Compound	Symmetry	Case	Functional	Remark	Result
reaction Ta(NH3)Cp(CO)3* → Ta(NH3)Cp(CO)2* + CO* on N-terminated ε-TaN(10-11)	-	-	harmonic transition-state theory on optB88-vdW//rev-vdW-DF2	the same calculation in rev-vdW-DF2 missed its lab check on barriers; a bond is so stretched that an adsorbate may be little more than its pieces; a pose with a barely broken bond is lower; the barrier may be too low, as DFT didn't follow the whole path	log10 of the reverse rate constant in s⁻¹ at 300 °C, per site at unit coverages -2.2
titanium	P63/mmc	point defect Cr_{Ti}	RPBE on r2SCAN geometries	-	Cr magnetic moment 2.75 μ_B
pristine Au(111)	-	ordered monolayer of the amine C10H6F17N (R-NH2 → RNH2*, R = 1H,1H,2H,2H-perfluorodecyl), grafting density 2.29 molecules/nm², 1 per simulation cell	r2SCAN+rVV10 on rev-vdW-DF2 geometries	this kind of calculation missed its lab check; such changes were mostly too negative; without the herringbone reconstruction	work-function modification Δϕ due to the coating -0.94 eV
N(CH3)3 adsorbed on Al/Cu-terminated θ-CuAl2(101)	-	-	r2SCAN+rVV10//rev-vdW-DF2	the same calculation in rev-vdW-DF2 missed its lab check on binding energies	harmonic ΔG_ads at 200 °C, 10 Pa 0.02 eV; harmonic ΔG_ads at 300 °C, 10 Pa 0.27 eV; harmonic ΔG_ads at 400 °C, 10 Pa 0.51 eV